{"compound": "cubic C", "space_group": "Fd-3m", "system": "Al on a lattice site, q = -1", "method": "r2SCAN", "shortest Al–C distance around Al (×4) [Å]": 1.77, "Al–C stretching force constant for the 4 nearest C neighbors [eV/Å²]": 27.6}